Computed values

HSE06 predicts that ZnAl₂GeN₄ [Pm] has a calculated lowest direct bandgap of 2.986 eV. HSE06 gives In₃Al₃P₅As [Cm] an enthalpy of formation of -0.51 eV/atom. PBEsol on HSE06 bands + spin-orbit coupling predicts that In₂AlN₃ [P3m1] has an isotropic average of the electron mobility at T = 300 K of 1845 cm² V⁻¹ s⁻¹, an electron mobility (⊥ c, 300 K) of 1793 cm² V⁻¹ s⁻¹, a c-axis electron mobility μn (300 K) of 1948 cm² V⁻¹ s⁻¹, a μn (∥ stress, 300 K) of 1948 cm² V⁻¹ s⁻¹, an average μe perpendicular to the stress direction at T = 300 K of 1793 cm² V⁻¹ s⁻¹ and a Tr(μh)/3 at T = 300 K of 58.76 cm² V⁻¹ s⁻¹. HSE06 predicts that ScInN₂ [R3̄m] (biaxial ε∥ = -1.5%, (0001) plane) has a calculated bandgap of 2.04 eV. HSE06 predicts that AuCd-type MoPt has a volume per atom of 14.9 Å^3/atom. M11-L gives TiRuSi [P6̄2m] a density of states within about 0.2 eV of the Fermi energy of 0.645 states/eV per atom. MACE-MPA-0 (machine-learned potential) predicts that C49 zirconium disilicide (remark: without LO-TO splitting) has a highest optical phonon frequency at Γ of 411 cm⁻¹. r2SCAN predicts that ZrIn3 [I4/mmm] (-1.2% biaxial strain in the (001) plane) has a lowest zone-center optical phonon frequency (negative if imaginary) of 77.36 cm⁻¹. PBEsol predicts that PtTe5 [P2/m] (+2.25% shear strain between [010] and [100]) has a density of states within about 0.2 eV of the Fermi energy of 0.312 states/eV per atom, an E_strained − E_unstrained of 1.688 meV per atom and a shear stress τ of 0.862 GPa. MACE-MPA-0 (machine-learned potential) gives TiRhCu [C2/c] (+1.5% biaxial strain in the (010) plane) a volume per atom of 14.4 Å^3/atom. SevenNet-0 (machine-learned potential) gives calcium indate [Fd3̄m] (biaxial ε∥ = -3.6%, (001) plane) (remark: without LO-TO splitting) a highest optical phonon frequency at Γ of 564 cm⁻¹. HSE06 gives GeSi₅ [C2/m] a calculated bandgap of 1.09 eV. PET-MAD-S 1.6 (machine-learned potential) gives yttrium(III) selenide [C2/c] a G_VRH of 29.83 GPa, a modulus of elasticity (Hill average) of 73.11 GPa, a Poisson's ratio from the Hill-averaged bulk and shear moduli of 0.225, an aggregate compressional wave velocity VP of 4.197 km/s, a transverse sound velocity vt of the polycrystalline aggregate of 2.499 km/s and an elastic Debye temperature θD of 268.6 K. PBEsol predicts that Rh₆CuNiAl₄ [I4/mmm] has a volume per atom of 12.9 Å^3/atom. PBEsol predicts that SrAlF₆ [Fm3̄m] (biaxial ε∥ = +2.4%, (001) plane) has a density of states within about 0.2 eV of the Fermi energy of 1.700 states/eV per atom, an E_strained − E_unstrained of 8.116 meV per atom and an average in-plane normal stress (+ tensile, − compressive) of 2.638 GPa. HSE06 gives Sc2NiAs [Amm2] (-3% biaxial strain in the (001) plane) a density of states within about 0.2 eV of the Fermi energy of 0.367 states/eV per atom, a Fermi velocity averaged over the Fermi surface of 4.235 10⁵ m/s, an E_strained − E_unstrained of 22.74 meV per atom and an average in-plane normal stress (+ tensile, − compressive) of -7.272 GPa. MS-PBEl predicts that Mg₂VTaN₄ [P2/m] has a calculated bandgap of 0.00 eV. r2SCAN gives Ga₄CO₄ [I4̄] (uniaxial strain ∥ [110]: +0.5%) (remark: without LO-TO splitting) a highest optical phonon frequency at Γ of 774 cm⁻¹. LDA predicts that CdHgZn₃Te₅ [Imm2] has a volume per atom of 29.8 Å^3/atom. PET-OMat-S (machine-learned potential) predicts that K₃In₂Br₅ [I4/mmm] has a volume per atom of 37.6 Å^3/atom. HSE06 predicts that In₂GaAsPSb [Cm] ([100]–[010] shear strain: +2.25%) has a calculated lowest direct bandgap of 0.452 eV, an E_strained − E_unstrained of 1.143 meV per atom and a shear stress τ of 0.591 GPa. PBEsol gives RuNi2Ge3 [P4/mmm] an enthalpy of formation of -0.17 eV/atom. AM05 gives TaTiSi [Cmcm] (remark: doubtful: it includes the strain energy of another functional's geometry) an enthalpy of formation of -0.57 eV/atom. r2SCAN+rVV10 gives Y₂N [P3̄m1] a density of states within about 0.2 eV of the Fermi energy of 1.040 states/eV per atom and a Fermi velocity averaged over the Fermi surface of 2.532 10⁵ m/s.